Computed values

r2SCAN+rVV10 run on Sr3V2O8(01-12)/Si(100) junction, coincidence cell 2 finished: ideal work of separation (W_sep) = 0.989 J/m^2, shortest interatomic distance across the interface = 1.70 Å, interface dipole potential = -2.05 eV
r2SCAN+rVV10 run on C2/m Lu2Si2O7(110) on I-42d CuBS2(101) finished: ideal work of separation (W_sep) = 0.919 J/m^2, shortest interatomic distance across the interface = 1.96 Å, interface dipole potential = -0.575 eV
r2SCAN+rVV10 run on VN(100)/Ni3S2(10-11) junction finished: ideal work of separation (W_sep) = 1.29 J/m^2, shortest interatomic distance across the interface = 2.05 Å, ΔΦ (film relative to the substrate) = -0.811 eV
r2SCAN+rVV10 run on SrHfO3(001)/tetragonal BaTiO3(110) junction, coincidence cell 2 finished: ideal work of separation (W_sep) = 3.07 J/m^2, shortest interatomic distance across the interface = 1.96 Å, interface dipole potential = 0.166 eV
r2SCAN+rVV10 run on rock-salt NbN(100)/CoSi2(111) junction finished: ideal work of separation (W_sep) = 2.52 J/m^2, shortest interatomic distance across the interface = 1.85 Å, ΔΦ (film relative to the substrate) = -2.27 eV
r2SCAN+rVV10 run on BaZnF4(010)/ZnGa2O4(110) junction finished: ideal work of separation (W_sep) = 0.821 J/m^2, shortest interatomic distance across the interface = 2.14 Å, interface dipole potential = -1.24 eV
r2SCAN+rVV10 run on AlPO4(0001)/MoSe2(0001) junction finished: ideal work of separation (W_sep) = 0.302 J/m^2, shortest interatomic distance across the interface = 2.83 Å, interface dipole potential = 0.687 eV
r2SCAN+rVV10 run on TaSb2(20-1)/Zn2SnO4(010) [spinel (110)] junction (remark: this method failed a lab check: work of separation) finished: ideal work of separation (W_sep) = 1.29 J/m^2
r2SCAN+rVV10 run on Sc3InN(110)/AgInTe2(110) junction (remark: this method failed a lab check: work of separation) finished: ideal work of separation (W_sep) = 1.98 J/m^2
r2SCAN+rVV10 run on Ac(111)/Si(111) junction (remark: this method failed a lab check: work of separation) finished: ideal work of separation (W_sep) = 3.08 J/m^2
r2SCAN+rVV10 run on hexagonal BN(0001)/CaMg2N2(10-11) junction, coincidence cell 3 finished: ideal work of separation (W_sep) = 0.595 J/m^2, shortest interatomic distance across the interface = 1.60 Å, interface dipole potential = 0.519 eV
r2SCAN+rVV10 run on TaC(100)/Cd(10-10) junction finished: ideal work of separation (W_sep) = 1.19 J/m^2, shortest interatomic distance across the interface = 2.45 Å, ΔΦ (film relative to the substrate) = -0.395 eV